Calculated properties

DFT (r2SCAN) run on hexagonal Mg₆PdSb₂ (space group P6̄2m, No. 189) finished: ρ × λ (worst axis) = 20.3 ×10⁻¹⁶ Ω m²
DFT (r2SCAN) run on Zr3SnC (space group Cmcm) finished: ρ × λ (worst axis) = 35.4 ×10⁻¹⁶ Ω m²
DFT (r2SCAN) run on orthorhombic ZrPd₃Ge₂ (space group Pmc2₁, No. 26) finished: ρ × λ (worst axis) = 25.9 ×10⁻¹⁶ Ω m²
DFT (r2SCAN) run on V12Zn3Ge (space group Pmmm) finished: ρ × λ (worst axis) = 26.2 ×10⁻¹⁶ Ω m²
r2SCAN+rVV10 run on tetragonal CdGeBi₂ (space group I4̄2d, No. 122) finished: ρ × λ (worst axis) = 240 ×10⁻¹⁶ Ω m²
DFT (r2SCAN) run on V4ZnC2Sb (space group P-6m2) finished: ρ × λ (worst axis) = 39.5 ×10⁻¹⁶ Ω m²
DFT (r2SCAN) run on TaNi4Al3 (space group R-3m) finished: ρ × λ (worst axis) = 14.5 ×10⁻¹⁶ Ω m²
DFT (r2SCAN) run on Th2ScAl3 (space group P63/mmc) finished: ρ × λ (worst axis) = 29.7 ×10⁻¹⁶ Ω m²
DFT (r2SCAN) run on rhombohedral V₃Ru₄Cu (space group R3̄m, No. 166) finished: ρ × λ (worst axis) = 34.9 ×10⁻¹⁶ Ω m²
DFT (r2SCAN) run on orthorhombic La₃Au₂Zn₂Ge₄ (space group Immm, No. 71) finished: ρ × λ (worst axis) = 66.4 ×10⁻¹⁶ Ω m²
DFT (r2SCAN) run on tetragonal PdAl₅ (space group I4/mcm, No. 140) finished: ρ × λ (worst axis) = 30.0 ×10⁻¹⁶ Ω m²
DFT (r2SCAN) run on monoclinic Ti₂FeAs (space group P2₁/m, No. 11) finished: ρ × λ (worst axis) = 26.8 ×10⁻¹⁶ Ω m²